Relaxed structures from a DFT study of SiHCl3 adsorbed on Si-terminated TaSi2(10-12) precovered with 15.7 F per nm²

They can include metastable forms and reference structures, such as a clean host or a free molecule. Learned potentials proposed many of the starting structures, and made any amorphous part.

A slab (Cl3F24HSi61Ta27), relaxed in rev-vdW-DF2 with the first 45 atoms held:
116
Lattice="14.3049 0 0 -4.6427 10.6756 0 0 0 27.5" pbc="T T F"
Si 10.787 1.638 6
Si 6.519 2.264 6.038
Si -0.298 5.197 6
Si 9.74 5.822 6.038
Si 2.923 8.755 6
Si -1.344 9.381 6.038
Si 13.721 0.529 6.488
Si 2.636 4.087 6.488
Si 5.857 7.646 6.488
Ta 8.317 0.564 6.88
Si 4.068 1.101 6.86
Ta 11.538 4.123 6.88
Si 7.289 4.66 6.86
Ta 0.454 7.681 6.88
Si 10.509 8.218 6.86
Ta 0.257 3.004 7.31
Ta 3.478 6.563 7.31
Ta 6.698 10.121 7.31
Ta 1.67 0.107 7.74
Ta 4.891 3.665 7.74
Ta 8.112 7.224 7.74
Si 9.069 3.049 7.759
Si -2.015 6.607 7.759
Si 1.205 10.166 7.759
Si 12.182 1.921 8.132
Si 1.098 5.48 8.132
Si 4.319 9.038 8.132
Si 6.761 2.045 8.581
Si 2.493 2.671 8.62
Si 9.981 5.604 8.581
Si 5.714 6.229 8.62
Si -1.103 9.162 8.581
Si 8.935 9.788 8.62
Si 9.695 0.936 9.069
Si -1.389 4.494 9.069
Si 1.831 8.053 9.069
Si 0.042 1.508 9.442
Si 3.263 5.067 9.442
Si 6.483 8.625 9.442
Ta 4.291 0.971 9.461
Ta 7.512 4.53 9.461
Ta 10.733 8.088 9.461
Ta 10.536 3.411 9.891
Ta -0.548 6.97 9.891
Ta 2.672 10.528 9.891
Ta 0.837 4.032 10.237
Ta 11.944 0.542 10.34
Ta 4.084 7.642 10.259
Si 5.05 3.455 10.389
Si 8.273 6.998 10.383
Si -2.825 10.532 10.35
Si 8.166 2.338 10.727
Si 11.376 5.901 10.723
Si 0.292 9.456 10.687
Si 2.759 2.461 11.198
Si 12.778 3.095 11.246
Si 5.976 6.028 11.243
Si 1.723 6.63 11.206
Si 9.172 9.545 11.182
Si 4.963 10.223 11.187
Si 5.693 1.382 11.649
Si 8.875 4.903 11.641
Si -2.2 8.476 11.656
Ta 0.334 1.35 11.972
Ta 6.71 8.484 12.026
Si 10.289 1.93 12.086
Ta 3.481 4.939 12.141
Si -0.806 5.441 12.109
Si 2.495 8.996 12.07
Ta 3.319 0.232 12.403
Ta 9.844 7.341 12.445
Ta 6.609 3.807 12.486
Ta 7.92 0.854 12.825
Si 1.153 4.29 12.765
Si 4.32 7.33 12.791
Ta 0.092 7.936 12.773
Ta 11.133 4.478 12.86
Si 12.346 0.906 13.046
Si 0.929 10.254 13.414
F 0.785 2.873 13.626
Si 4.565 9.421 13.726
F 7.325 10.004 13.691
Si -3.861 10.478 14.016
F 3.411 1.741 14.126
Si 3.929 3.359 14.123
Si 7.176 7.033 14.11
F 9.952 8.842 14.073
F 6.601 5.44 14.196
F 5.548 2.974 14.348
F 8.807 6.609 14.305
Si 2.564 5.932 14.445
F 1.486 7.262 14.381
F -2.251 10.114 14.363
Si 8.226 3.275 14.508
F -1.182 7.436 14.47
F 6.474 0.372 14.619
Si 12.15 2.733 14.646
F 9.647 4.148 14.594
F 8.737 1.701 14.775
Si -2.219 6.069 14.807
F 1.475 5.007 15.228
F 4.918 9.44 15.296
F 0.29 0.222 15.473
F -0.814 2.791 15.518
F 3.518 6.454 15.621
F 6.864 7.49 15.602
F 3.607 3.614 15.674
F 11.032 6.864 15.724
F 11.089 2.222 15.752
F -1.236 5.417 15.89
F 7.65 3.604 15.959
Cl -0.043 9.476 16.74
H 5.267 1.597 17.077
Cl 2.925 10.634 17.736
Si 5.561 0.319 17.756
Cl 4.865 0.361 19.668

A slab (Cl3F24HSi61Ta27), relaxed in rev-vdW-DF2 with the first 45 atoms held:
116
Lattice="14.3049 0 0 -4.6427 10.6756 0 0 0 27.5" pbc="T T F"
Si 10.787 1.638 6
Si 6.519 2.264 6.038
Si -0.298 5.197 6
Si 9.74 5.822 6.038
Si 2.923 8.755 6
Si -1.344 9.381 6.038
Si 13.721 0.529 6.488
Si 2.636 4.087 6.488
Si 5.857 7.646 6.488
Ta 8.317 0.564 6.88
Si 4.068 1.101 6.86
Ta 11.538 4.123 6.88
Si 7.289 4.66 6.86
Ta 0.454 7.681 6.88
Si 10.509 8.218 6.86
Ta 0.257 3.004 7.31
Ta 3.478 6.563 7.31
Ta 6.698 10.121 7.31
Ta 1.67 0.107 7.74
Ta 4.891 3.665 7.74
Ta 8.112 7.224 7.74
Si 9.069 3.049 7.759
Si -2.015 6.607 7.759
Si 1.205 10.166 7.759
Si 12.182 1.921 8.132
Si 1.098 5.48 8.132
Si 4.319 9.038 8.132
Si 6.761 2.045 8.581
Si 2.493 2.671 8.62
Si 9.981 5.604 8.581
Si 5.714 6.229 8.62
Si -1.103 9.162 8.581
Si 8.935 9.788 8.62
Si 9.695 0.936 9.069
Si -1.389 4.494 9.069
Si 1.831 8.053 9.069
Si 0.042 1.508 9.442
Si 3.263 5.067 9.442
Si 6.483 8.625 9.442
Ta 4.291 0.971 9.461
Ta 7.512 4.53 9.461
Ta 10.733 8.088 9.461
Ta 10.536 3.411 9.891
Ta -0.548 6.97 9.891
Ta 2.672 10.528 9.891
Ta 0.837 4.032 10.237
Ta 11.944 0.542 10.34
Ta 4.084 7.642 10.26
Si 5.05 3.455 10.389
Si 8.273 6.998 10.383
Si -2.825 10.532 10.35
Si 8.166 2.338 10.727
Si 11.376 5.901 10.723
Si 0.292 9.456 10.688
Si 2.759 2.461 11.198
Si 12.778 3.095 11.246
Si 5.976 6.028 11.243
Si 1.723 6.631 11.207
Si 9.172 9.545 11.182
Si 4.963 10.223 11.186
Si 5.692 1.382 11.649
Si 8.875 4.903 11.641
Si -2.2 8.476 11.656
Ta 0.334 1.35 11.972
Ta 6.71 8.484 12.026
Si 10.289 1.93 12.086
Ta 3.481 4.939 12.14
Si -0.806 5.441 12.109
Si 2.495 8.996 12.07
Ta 3.319 0.233 12.403
Ta 9.844 7.341 12.445
Ta 6.608 3.807 12.486
Ta 7.92 0.854 12.825
Si 1.153 4.29 12.765
Si 4.32 7.33 12.791
Ta 0.092 7.936 12.773
Ta 11.133 4.478 12.86
Si 12.345 0.906 13.045
Si 0.929 10.255 13.414
F 0.785 2.873 13.626
Si 4.565 9.42 13.725
F 7.325 10.005 13.691
Si -3.862 10.478 14.016
F 3.41 1.741 14.126
Si 3.929 3.359 14.123
Si 7.176 7.033 14.11
F 9.951 8.842 14.073
F 6.601 5.44 14.196
F 5.548 2.974 14.348
F 8.807 6.609 14.305
Si 2.564 5.932 14.445
F 1.486 7.263 14.382
F -2.252 10.114 14.361
Si 8.227 3.275 14.508
F -1.182 7.438 14.47
F 6.476 0.373 14.618
Si 12.151 2.734 14.646
F 9.647 4.148 14.594
F 8.737 1.701 14.775
Si -2.219 6.07 14.807
F 1.475 5.007 15.228
F 4.916 9.44 15.296
F 0.289 0.222 15.473
F -0.813 2.791 15.518
F 3.518 6.454 15.621
F 6.864 7.49 15.601
F 3.607 3.614 15.674
F 11.032 6.864 15.725
F 11.089 2.221 15.752
F -1.236 5.418 15.889
F 7.65 3.604 15.959
Cl -0.077 9.524 16.741
H 5.296 1.633 17.052
Si 5.559 0.356 17.744
Cl 2.914 10.625 17.733
Cl 4.86 0.434 19.654

A slab (Cl3F24HSi61Ta27), relaxed in rev-vdW-DF2 with the first 45 atoms held:
116
Lattice="14.3049 0 0 -4.6427 10.6756 0 0 0 27.5" pbc="T T F"
Si 10.787 1.638 6
Si 6.519 2.264 6.038
Si -0.298 5.197 6
Si 9.74 5.822 6.038
Si 2.923 8.755 6
Si -1.344 9.381 6.038
Si 13.721 0.529 6.488
Si 2.636 4.087 6.488
Si 5.857 7.646 6.488
Ta 8.317 0.564 6.88
Si 4.068 1.101 6.86
Ta 11.538 4.123 6.88
Si 7.289 4.66 6.86
Ta 0.454 7.681 6.88
Si 10.509 8.218 6.86
Ta 0.257 3.004 7.31
Ta 3.478 6.563 7.31
Ta 6.698 10.121 7.31
Ta 1.67 0.107 7.74
Ta 4.891 3.665 7.74
Ta 8.112 7.224 7.74
Si 9.069 3.049 7.759
Si -2.015 6.607 7.759
Si 1.205 10.166 7.759
Si 12.182 1.921 8.132
Si 1.098 5.48 8.132
Si 4.319 9.038 8.132
Si 6.761 2.045 8.581
Si 2.493 2.671 8.62
Si 9.981 5.604 8.581
Si 5.714 6.229 8.62
Si -1.103 9.162 8.581
Si 8.935 9.788 8.62
Si 9.695 0.936 9.069
Si -1.389 4.494 9.069
Si 1.831 8.053 9.069
Si 0.042 1.508 9.442
Si 3.263 5.067 9.442
Si 6.483 8.625 9.442
Ta 4.291 0.971 9.461
Ta 7.512 4.53 9.461
Ta 10.733 8.088 9.461
Ta 10.536 3.411 9.891
Ta -0.548 6.97 9.891
Ta 2.672 10.528 9.891
Ta 0.83 4.031 10.228
Ta 11.944 0.511 10.308
Ta 4.069 7.635 10.254
Si 5.044 3.451 10.372
Si 8.275 7.019 10.378
Si -2.795 10.554 10.387
Si 8.171 2.307 10.68
Si 0.318 9.467 10.749
Si 11.395 5.886 10.756
Si 4.926 10.141 11.106
Si 2.746 2.452 11.203
Si 12.763 3.032 11.224
Si 1.708 6.652 11.2
Si 9.19 9.586 11.219
Si 5.946 6.085 11.306
Si 5.683 1.38 11.639
Si 8.95 4.943 11.632
Si -2.159 8.489 11.681
Ta 0.294 1.346 11.979
Ta 6.744 8.562 12.046
Si 10.306 1.879 12.102
Ta 3.501 4.965 12.132
Si -0.757 5.475 12.079
Si 2.505 9.001 12.099
Ta 6.624 3.805 12.373
Ta 3.42 0.252 12.488
Ta 9.848 7.357 12.455
Si 1.185 4.219 12.728
Ta 7.944 0.809 12.797
Si 4.394 7.481 12.808
Ta 0.117 7.996 12.848
Ta 11.145 4.372 12.882
Si 12.128 0.414 12.968
F 0.721 2.87 13.631
Si 8.807 3.164 13.566
Si 5.087 9.834 13.704
F 3.355 1.975 14.134
Si 4.128 3.479 14.132
Si -3.98 10.584 14.088
F 6.994 5.352 14.156
F 9.716 9.015 14.169
F 5.731 2.953 14.284
Si 8.135 6.606 14.311
F 1.352 6.957 14.306
F 7.063 7.886 14.309
F -2.366 10.142 14.383
F 6.663 0.366 14.535
Si 11.971 2.378 14.482
Si 2.602 5.828 14.457
Si -2.865 6.914 14.488
F -1.273 7.508 14.508
Si 0.401 10.587 14.543
F 9.549 4.251 14.64
F 8.528 1.993 14.756
F 11.921 5.335 14.803
F 0.645 9.026 14.971
F 1.659 4.824 15.326
F 5.266 9.601 15.29
F -1.052 2.722 15.383
F 0.29 0.394 15.559
F 10.958 1.822 15.606
F 3.477 6.574 15.572
F 3.991 3.801 15.699
F 4.622 0.563 15.937
F 8.395 6.465 15.878
F 11.051 7.421 15.948
H 6.465 2.704 16.863
Cl 7.957 0.366 17.693
Si 7.363 2.305 17.963
Cl 8.999 3.533 17.963
Cl 6.376 2.475 19.74

A slab (Cl3F24HSi61Ta27), relaxed in rev-vdW-DF2 with the first 45 atoms held:
116
Lattice="14.3049 0 0 -4.6427 10.6756 0 0 0 27.5" pbc="T T F"
Si 10.787 1.638 6
Si 6.519 2.264 6.038
Si -0.298 5.197 6
Si 9.74 5.822 6.038
Si 2.923 8.755 6
Si -1.344 9.381 6.038
Si 13.721 0.529 6.488
Si 2.636 4.087 6.488
Si 5.857 7.646 6.488
Ta 8.317 0.564 6.88
Si 4.068 1.101 6.86
Ta 11.538 4.123 6.88
Si 7.289 4.66 6.86
Ta 0.454 7.681 6.88
Si 10.509 8.218 6.86
Ta 0.257 3.004 7.31
Ta 3.478 6.563 7.31
Ta 6.698 10.121 7.31
Ta 1.67 0.107 7.74
Ta 4.891 3.665 7.74
Ta 8.112 7.224 7.74
Si 9.069 3.049 7.759
Si -2.015 6.607 7.759
Si 1.205 10.166 7.759
Si 12.182 1.921 8.132
Si 1.098 5.48 8.132
Si 4.319 9.038 8.132
Si 6.761 2.045 8.581
Si 2.493 2.671 8.62
Si 9.982 5.604 8.581
Si 5.714 6.229 8.62
Si -1.103 9.162 8.581
Si 8.935 9.788 8.62
Si 9.695 0.936 9.069
Si -1.389 4.494 9.069
Si 1.831 8.053 9.069
Si 0.042 1.508 9.442
Si 3.263 5.067 9.442
Si 6.483 8.625 9.442
Ta 4.291 0.971 9.461
Ta 7.512 4.53 9.461
Ta 10.733 8.088 9.461
Ta 10.536 3.411 9.891
Ta -0.548 6.97 9.891
Ta 2.672 10.528 9.891
Ta 11.925 0.515 10.283
Si 5.028 3.45 10.344
Ta 0.845 4.077 10.278
Ta 4.096 7.655 10.306
Si 8.278 7.019 10.353
Si -2.831 10.553 10.351
Si 8.174 2.339 10.747
Si 11.348 5.89 10.722
Si 0.296 9.453 10.703
Si 2.751 2.485 11.19
Si 12.802 3.078 11.242
Si 5.952 6.036 11.178
Si 1.74 6.663 11.186
Si 9.183 9.613 11.191
Si 4.923 10.247 11.255
Si 8.917 4.931 11.62
Si 5.679 1.383 11.668
Si -2.222 8.49 11.674
Ta 6.773 8.521 11.922
Ta 0.336 1.39 11.978
Ta 3.544 4.934 11.977
Si 10.324 1.9 12.1
Si -0.853 5.441 12.103
Si 2.48 9.025 12.119
Ta 3.313 0.243 12.4
Ta 6.635 3.851 12.412
Ta 9.768 7.372 12.421
Ta 11.137 4.38 12.842
Ta 0.087 7.943 12.797
Ta 7.891 0.943 12.918
Si 1.211 4.521 12.889
Si 12.376 0.891 13.012
Si 4.511 7.994 12.995
Si 7.121 6.383 13.514
Si 0.941 10.263 13.489
F 0.796 2.996 13.606
F 4.005 6.43 13.562
F 7.265 10.012 13.595
Si -3.874 10.578 14.041
F 3.466 1.796 14.12
Si 3.872 3.44 14.058
F 9.853 8.999 14.148
Si -2.709 6.518 14.183
F 8.673 6.647 14.258
F -2.253 10.161 14.346
F -1.378 7.562 14.433
F 5.469 3.238 14.488
Si 8.084 3.596 14.514
F 9.632 4.239 14.523
Si 4.205 9.779 14.57
F 6.204 0.581 14.699
F 12.168 1.478 14.757
F 8.57 2.007 14.839
Si 1.219 6.719 14.846
F 6.295 6.445 14.916
Si 12.158 3.275 15.033
F 0.401 0.441 15.5
F 3.248 3.865 15.47
F 5.485 9.971 15.524
F -0.682 3.408 15.649
F 2.593 6.61 15.631
F 3.09 9.231 15.613
F 11.105 6.593 15.714
F 0.202 6.022 15.87
F 7.617 4.012 15.979
F 11.213 3.195 16.318
H 4.327 1.656 16.901
Cl -0.194 9.446 16.914
Si 4.868 0.6 17.777
Cl 6.883 0.825 17.985
Cl 3.961 0.669 19.598

A slab (Cl3F24HSi61Ta27), relaxed in rev-vdW-DF2 with the first 45 atoms held:
116
Lattice="14.3049 0 0 -4.6427 10.6756 0 0 0 27.5" pbc="T T F"
Si 10.787 1.638 6
Si 6.519 2.264 6.038
Si -0.298 5.197 6
Si 9.74 5.822 6.038
Si 2.923 8.755 6
Si -1.344 9.381 6.038
Si 13.721 0.529 6.488
Si 2.636 4.087 6.488
Si 5.857 7.646 6.488
Ta 8.317 0.564 6.88
Si 4.068 1.101 6.86
Ta 11.538 4.123 6.88
Si 7.289 4.66 6.86
Ta 0.454 7.681 6.88
Si 10.509 8.218 6.86
Ta 0.257 3.004 7.31
Ta 3.478 6.563 7.31
Ta 6.698 10.121 7.31
Ta 1.67 0.107 7.74
Ta 4.891 3.665 7.74
Ta 8.112 7.224 7.74
Si 9.069 3.049 7.759
Si -2.015 6.607 7.759
Si 1.205 10.166 7.759
Si 12.182 1.921 8.132
Si 1.098 5.48 8.132
Si 4.319 9.038 8.132
Si 6.761 2.045 8.581
Si 2.493 2.671 8.62
Si 9.981 5.604 8.581
Si 5.714 6.229 8.62
Si -1.103 9.162 8.581
Si 8.935 9.788 8.62
Si 9.695 0.936 9.069
Si -1.389 4.494 9.069
Si 1.831 8.053 9.069
Si 0.042 1.508 9.442
Si 3.263 5.067 9.442
Si 6.483 8.625 9.442
Ta 4.291 0.971 9.461
Ta 7.512 4.53 9.461
Ta 10.733 8.088 9.461
Ta 10.536 3.411 9.891
Ta -0.548 6.97 9.891
Ta 2.672 10.528 9.891
Ta 11.928 0.51 10.313
Ta 0.846 4.084 10.314
Ta 4.073 7.602 10.274
Si -2.795 10.595 10.345
Si 5.038 3.457 10.395
Si 8.275 6.977 10.351
Si 11.365 5.879 10.735
Si 0.303 9.446 10.669
Si 8.185 2.367 10.773
Si 2.743 2.472 11.239
Si 12.749 3.036 11.231
Si 5.988 6.031 11.246
Si 1.696 6.611 11.229
Si 9.239 9.627 11.158
Si 4.941 10.205 11.214
Si -2.212 8.514 11.605
Si 5.704 1.359 11.694
Si 8.938 4.928 11.692
Ta 6.827 8.588 11.933
Ta 0.317 1.354 11.974
Ta 3.51 4.946 12.027
Si 10.383 1.883 12.083
Si -0.871 5.47 12.085
Si 2.466 8.983 12.061
Ta 3.408 0.213 12.387
Ta 9.848 7.411 12.393
Ta 6.652 3.828 12.506
Ta 7.953 0.869 12.847
Si 4.503 7.928 12.827
Ta 0.031 7.989 12.766
Si 1.086 4.291 12.892
Ta 11.147 4.376 12.891
Si 12.32 0.3 12.976
F 7.823 7.456 13.544
F 3.967 6.46 13.601
F 0.679 2.867 13.723
Si 1.086 10.178 13.654
Si -3.772 10.627 14.03
F 3.873 1.692 14.094
Si 7.13 5.84 14.139
Si 1.353 6.271 14.095
Si 4.874 3.084 14.245
F 3.541 4.097 14.238
F 9.849 9.088 14.168
F -2.154 10.114 14.281
Si 4.368 9.684 14.428
F 12.168 3.057 14.502
F 9.652 3.717 14.54
Si -2.976 6.975 14.522
F -1.4 7.594 14.54
Si 8.012 3.299 14.626
F 11.719 5.378 14.838
Si 11.828 1.476 14.946
F 8.037 1.633 14.912
F 8.434 5.87 15.118
F 6.034 6.517 15.091
F 1.07 10.648 15.209
F 5.769 9.667 15.257
F 0.719 0.511 15.511
F 2.108 6.15 15.505
F 3.379 9.026 15.533
F 10.41 1.588 15.656
F 5.133 2.939 15.814
F 10.886 7.436 15.982
F 12.78 1.252 16.191
F 7.734 3.666 16.156
Cl -0.511 4.648 16.885
Cl 2.283 2.869 17.257
Si 0.955 4.082 18.216
Cl 1.899 5.745 18.919
H 0.315 3.353 19.326

A slab (F24Si60Ta27), relaxed in rev-vdW-DF2 with the first 45 atoms held:
111
Lattice="14.3049 0 0 -4.6427 10.6756 0 0 0 27.5" pbc="T T F"
Si 10.787 1.638 6
Si 6.519 2.264 6.038
Si -0.298 5.197 6
Si 9.74 5.822 6.038
Si 2.923 8.755 6
Si -1.344 9.381 6.038
Si 13.721 0.529 6.488
Si 2.636 4.087 6.488
Si 5.857 7.646 6.488
Ta 8.317 0.564 6.88
Si 4.068 1.101 6.86
Ta 11.538 4.123 6.88
Si 7.289 4.66 6.86
Ta 0.454 7.681 6.88
Si 10.509 8.218 6.86
Ta 0.257 3.004 7.31
Ta 3.478 6.563 7.31
Ta 6.698 10.121 7.31
Ta 1.67 0.107 7.74
Ta 4.891 3.665 7.74
Ta 8.112 7.224 7.74
Si 9.069 3.049 7.759
Si -2.015 6.607 7.759
Si 1.205 10.166 7.759
Si 12.182 1.921 8.132
Si 1.098 5.48 8.132
Si 4.319 9.038 8.132
Si 6.761 2.045 8.581
Si 2.493 2.671 8.62
Si 9.981 5.604 8.581
Si 5.714 6.229 8.62
Si -1.103 9.162 8.581
Si 8.935 9.788 8.62
Si 9.695 0.936 9.069
Si -1.389 4.494 9.069
Si 1.831 8.053 9.069
Si 0.042 1.508 9.442
Si 3.263 5.067 9.442
Si 6.483 8.625 9.442
Ta 4.291 0.971 9.461
Ta 7.512 4.53 9.461
Ta 10.733 8.088 9.461
Ta 10.536 3.411 9.891
Ta -0.548 6.97 9.891
Ta 2.672 10.528 9.891
Ta 0.837 4.032 10.237
Ta 11.943 0.541 10.339
Ta 4.085 7.642 10.258
Si -2.825 10.532 10.35
Si 5.05 3.455 10.389
Si 8.272 6.999 10.383
Si 8.165 2.337 10.729
Si 11.377 5.901 10.722
Si 0.292 9.457 10.687
Si 2.76 2.462 11.196
Si 12.78 3.095 11.245
Si 5.976 6.029 11.243
Si 1.722 6.631 11.207
Si 9.172 9.545 11.182
Si 4.961 10.223 11.186
Si 5.695 1.383 11.65
Si 8.874 4.904 11.64
Si -2.2 8.477 11.657
Ta 0.337 1.349 11.972
Ta 6.708 8.486 12.027
Si 10.29 1.928 12.085
Ta 3.481 4.939 12.137
Si -0.804 5.442 12.11
Si 2.499 8.994 12.068
Ta 3.32 0.233 12.401
Ta 9.844 7.341 12.444
Ta 6.607 3.809 12.486
Ta 7.922 0.853 12.83
Si 1.154 4.289 12.765
Si 4.32 7.327 12.789
Ta 0.092 7.937 12.774
Ta 11.134 4.478 12.857
Si 12.348 0.902 13.04
Si 0.937 10.255 13.408
F 0.787 2.871 13.625
Si 4.56 9.416 13.729
F 7.323 10.006 13.693
Si -3.857 10.477 14.02
F 3.415 1.742 14.117
Si 3.933 3.36 14.121
Si 7.176 7.036 14.109
F 9.956 8.84 14.072
F 6.595 5.447 14.197
F 5.55 2.976 14.349
F 8.806 6.607 14.303
Si 2.565 5.93 14.441
F 1.491 7.267 14.381
F -2.248 10.117 14.375
Si 8.224 3.284 14.51
F -1.177 7.437 14.475
Si 12.154 2.733 14.641
F 9.653 4.146 14.587
F 6.451 0.332 14.651
F 8.718 1.705 14.782
Si -2.218 6.071 14.804
F 1.467 5.01 15.218
F 4.868 9.422 15.309
F 0.282 0.22 15.473
F -0.813 2.788 15.518
F 3.517 6.448 15.619
F 6.868 7.503 15.598
F 11.089 2.214 15.738
F 3.597 3.618 15.666
F 11.029 6.865 15.719
F -1.242 5.413 15.888
F 7.658 3.631 15.958
